Calculated properties

TiCl4 adsorbed on hydroxylated rutile SnO2(110), with 4.7 terminal OH and 4.7 bridging OH per nm², associative (non-dissociative) adsorption at 0.78 nm⁻² by ωB97M-V//r2SCAN+rVV10 (remark: not checked against measurements; depends on the slab's thickness) => E_ads (negative for stable adsorption) -1.17 eV
Ti(N(CH3)2)4 adsorbed on Si-terminated C54-TiSi2(111) precovered with 17.6 Ti per nm², 1.82 nm² cell by rev-vdW-DF2 (remark: this method missed its lab check on clean surfaces; the program warned about an electronic state) => adsorption energy (negative values indicate binding) -3.29 eV
N2H4 adsorbed on Ru(0001) precovered with 1.9 (Cp) per nm², 1.59 nm² cell by optB88-vdW//rev-vdW-DF2 (remark: the same calculation in rev-vdW-DF2 missed its lab check on clean surfaces) => adsorption energy (negative values indicate binding) -1.23 eV
GeCl4 on the 2×1 Si(100) surface, each dimer half OH- and half H-terminated, with the OH ends all on one side of the row, associative (non-dissociative) adsorption at 0.85 nm⁻² by rev-vdW-DF2//r2SCAN+rVV10 (remark: not checked against measurements; the clean slab may have lower forms; at best metastable, as a reacted form is lower in r2SCAN+rVV10) => E_ads (negative for stable adsorption) -0.37 eV
SiH3CH3 on the Si-terminated (111) surface of CoSi2 by r2SCAN+rVV10//rev-vdW-DF2 (remark: the same calculation in rev-vdW-DF2 missed its lab check) => adsorption energy (negative values indicate binding) -0.28 eV, formation energy E_f with respect to gaseous CH4, SiH4 and H2 -0.02 eV
AlCl3 on fluorinated α-Al2O3(0001) with 5.1 nm⁻² terminal F and 5.1 nm⁻² bridging F, associative (non-dissociative) adsorption at 0.73 nm⁻² by rev-vdW-DF2//r2SCAN+rVV10 (remark: not checked against measurements; counts from the monomer, though the vapour can be largely dimers) => E_ads (negative for stable adsorption) -1.35 eV
Al(CH3CH(CH2)CH3)2(iPr-amd) adsorbed on Al/Ni-terminated NiAl(110), iPr-amd: N,N'-diisopropylacetamidinate by rev-vdW-DF2 (remark: this method missed its lab check) => adsorption energy (negative values indicate binding) -1.10 eV, formation energy w.r.t. Al(s) + CH4(g) + NH3(g) + H2(g) 9.40 eV
NH3 on clean amorphous HfO2, associative (non-dissociative) adsorption at 0.84 nm⁻² by RPBE-D3//r2SCAN+rVV10 (remark: not checked against measurements; one small patch, and a learned potential made the glass) => E_ads (negative for stable adsorption) -1.61 eV
CF2 on a suspended single layer of MoS2, associative (non-dissociative) adsorption at 0.72 nm⁻² by RPA+rSE@PBEsol//r2SCAN+rVV10 (remark: not checked against measurements; probably bound too strongly, as single excitations are large) => E_ads (negative for stable adsorption) -0.13 eV
Ru(dmbd)(CO)3 adsorbed on Ru/Si-terminated CsCl-type RuSi(110), dmbd: 2,3-dimethylbutadiene by RPBE//rev-vdW-DF2 (remark: the same calculation in rev-vdW-DF2 missed its lab check) => adsorption energy (negative values indicate binding) 0.55 eV, formation energy w.r.t. Ru(s) + CH4(g) + H2O(g) + H2(g) 12.74 eV
RuF4 adsorbed on Al-terminated RuAl(100) precovered with 4.7 I per nm², 1.07 nm² cell by RPBE//rev-vdW-DF2 (remark: the same calculation in rev-vdW-DF2 missed its lab check on clean surfaces) => adsorption energy (negative values indicate binding) -5.07 eV, change in adsorption energy relative to the clean surface (positive = weaker binding) 2.07 eV
WF6 on clean amorphous InGaZnO4, associative (non-dissociative) adsorption at 0.86 nm⁻² by HSE06-D3//r2SCAN+rVV10 (remark: not checked against measurements; partly dissociated, with a bond stretched by over 18%; one small patch, and a learned potential made the glass; a bond of the surface opens) => E_ads (negative for stable adsorption) -2.41 eV
Al(C2H5)2(hfac) adsorbed on Al-terminated θ-CuAl2(001), hfac: hexafluoroacetylacetonate by r2SCAN+rVV10//rev-vdW-DF2 (remark: the same calculation in rev-vdW-DF2 missed its lab check) => adsorption energy (negative values indicate binding) -2.66 eV, reaction energy of formation from solid aluminum and the gases CH4, H2O, HF and H2 9.06 eV
NH3 adsorbed on the Pt(111)(2×2)-O surface with O in fcc hollows at 1/4 ML, associative (non-dissociative) adsorption at 0.94 nm⁻² by RPBE (remark: not checked against measurements) => E_ads (negative for stable adsorption) -0.68 eV
CoCp(CO)2 adsorbed on amorphous SiO2 with 4.1 Si-CH3 per nm², associative (non-dissociative) adsorption at 0.69 nm⁻² by ωB97M-V//r2SCAN+rVV10 (remark: not checked against measurements; one small patch, and a learned potential made the glass) => E_ads (negative for stable adsorption) -0.74 eV
BCl3* on Co(0001) by RPBE//rev-vdW-DF2 (remark: the same calculation in rev-vdW-DF2 missed its lab check) => adsorption energy (negative values indicate binding) 0.05 eV, formation energy E_f with respect to gaseous HCl, BH3 and H2 -2.08 eV
Si(nPr)Cl3 adsorbed on bare α-MoO3(010), associative (non-dissociative) adsorption at 0.77 nm⁻² by rev-vdW-DF2//r2SCAN+rVV10 (remark: not checked against measurements) => E_ads (negative for stable adsorption) -0.34 eV
NH2/Ta(110), clean surface, associative (non-dissociative) adsorption at 0.81 nm⁻² by RPBE (remark: the same calculation in r2SCAN+rVV10 missed its lab check) => E_ads (negative for stable adsorption) -3.36 eV
ZnEt2 adsorbed on bare GaAs(110), associative (non-dissociative) adsorption at 0.74 nm⁻² by rev-vdW-DF2//r2SCAN+rVV10 (remark: the same calculation in r2SCAN+rVV10 missed its lab check; at best metastable, as a reacted form is lower in r2SCAN+rVV10) => E_ads (negative for stable adsorption) -0.71 eV
Ti(OMe)4 adsorbed on bare cubic TaN(100), distorted, coverage 0.65 per nm², intact by vdW-DF2 (remark: the same calculation in r2SCAN+rVV10 missed its lab check; the clean slab has a lower form in this method; the thin slab distorts; counts from the monomer, though the vapour can be largely dimers; the surface is metastable, as it has a lower form) => E_ads (negative for stable adsorption) -3.85 eV
CH3CCH on the Al-terminated (110) surface of Al3Ti by rev-vdW-DF2 (remark: this method missed its lab check) => adsorption energy (negative values indicate binding) -2.07 eV, E_form using CH4 gas and H2 gas as references 2.76 eV
AlMe3 adsorbed on fluorinated hexagonal La2O3(0001), with 15.0 F per nm², associative (non-dissociative) adsorption at 0.83 nm⁻² by rev-vdW-DF2//r2SCAN+rVV10 (remark: not checked against measurements; one of several forms of this termination; counts from the monomer, though the vapour can be largely dimers; the surface is metastable, as it has a lower form) => E_ads (negative for stable adsorption) -1.14 eV
acetic acid adsorbed on Ge(100)-(2×1), with one Cl on each dimer atom, associative (non-dissociative) adsorption at 0.78 nm⁻² by RPBE-D3//r2SCAN+rVV10 (remark: not checked against measurements) => E_ads (negative for stable adsorption) -0.34 eV
MoO2Cl2 on Cl-terminated Si0.5Ge0.5(100)-(2×1), with one Cl per dimer atom, associative (non-dissociative) adsorption at 0.82 nm⁻² by r2SCAN+rVV10 (remark: not checked against measurements; one random arrangement of the alloy; at best metastable, as a reacted form is lower in r2SCAN+rVV10) => E_ads (negative for stable adsorption) -0.39 eV
CH3CH(CH3)NCCH2 on the Si-terminated (111) surface of NiSi2 by r2SCAN+rVV10//rev-vdW-DF2 (remark: the same calculation in rev-vdW-DF2 missed its lab check) => adsorption energy (negative values indicate binding) -2.48 eV, formation energy E_f with respect to gaseous CH4, NH3 and H2 4.42 eV
Mo(C6H6)2 adsorbed at the hydroxylated (001) surface of anatase TiO2, with a terminal OH density of 4.7 nm⁻², associative (non-dissociative) adsorption at 0.78 nm⁻² by RPBE-D3//r2SCAN+rVV10 (remark: not checked against measurements; the gap nearly closes, so it's sensitive to the cell and method; the real surface's reconstruction is left out) => E_ads (negative for stable adsorption) -1.33 eV
Rh(acac)(CO)2 adsorbed on Al/Rh-terminated RhAl(110), acac: acetylacetonate by optB88-vdW//rev-vdW-DF2 (remark: the same calculation in rev-vdW-DF2 missed its lab check) => adsorption energy (negative values indicate binding) -2.69 eV, formation energy w.r.t. Rh(s) + CH4(g) + H2O(g) + H2(g) 6.66 eV
acetic acid adsorbed on β-Si3N4(0001) with 6.0 NH2 and 6.0 NH per nm², associative (non-dissociative) adsorption at 0.67 nm⁻² by r2SCAN+rVV10 (remark: not checked against measurements) => E_ads (negative for stable adsorption) -0.76 eV
ZrCl4 adsorbed at the bare (10-10) facet of AlN, associative (non-dissociative) adsorption at 1.08 nm⁻² by HSE06-D3//r2SCAN+rVV10 (remark: not checked against measurements) => E_ads (negative for stable adsorption) -5.85 eV
CH3 adsorbed on Cu(111) by optB88-vdW//rev-vdW-DF2 (remark: the same calculation in rev-vdW-DF2 missed its lab check) => adsorption energy (negative values indicate binding) -1.55 eV, E_form using CH4 gas and H2 gas as references 0.86 eV
CH4 adsorbed on the Rh(111) surface precovered with 6.0 × 10^14 CH3/cm², lateral cell area: 1.01 nm² by rev-vdW-DF2 (remark: this method missed its lab check on clean surfaces; the search may have missed a lower arrangement of the layer) => adsorption energy (negative values indicate binding) -0.17 eV, change in adsorption energy relative to the clean surface (positive = weaker binding) -0.02 eV
NH3/hydroxylated m-ZrO2(-111), bridging OH density 4.5 nm⁻², associative (non-dissociative) adsorption at 0.75 nm⁻² by r2SCAN+rVV10 (remark: not checked against measurements; a bond of the surface opens) => E_ads (negative for stable adsorption) -1.26 eV